{"compound": "bare Si(001)-(2×1) surface, biaxial strain −3.0%", "system": "reaction Ge2H6(g) → GeH3* + GeH3* (dissociative adsorption; the two halves go to facing atoms of two dimer rows) at whichever two nearby dimer atoms give the lowest path (bare Si and bare Si), surface supercell of 2.22 nm²", "method": "r2SCAN+rVV10", "remark": "a state with two lone dangling bonds may have a lower, spin-polarized form", "zero-point correction to the reaction energy (from the separated reactants to the product) [eV]": 0.05}